Calculated properties

Crystal, Symmetry, Functional, Result, expt.
Al3BN4, Cm, DFT-PBEsol, ρ_calc 3.297 g/cm^3; mean nearest-neighbour (NN) spacing 1.731 Å; lattice parameter along the a axis 10.86 Å; length of lattice vector b 2.990 Å; unit cell dimension c 5.178 Å; angle between the a and c axes of the conventional cell 117.7 °, -
CrB-type yttrium monosilicide, -, DFT-PBEsol, ρ_calc 4.611 g/cm^3; mean nearest-neighbour (NN) spacing 2.704 Å; lattice parameter along the a axis 4.236 Å; length of lattice vector b 10.46 Å; unit cell dimension c 3.804 Å; average Y-site bond length (15 nearest neighbors) 3.339 Å, "density = 4.515 g/cm³ (X-ray), a = 4.25 Å (on the paper's own axes)"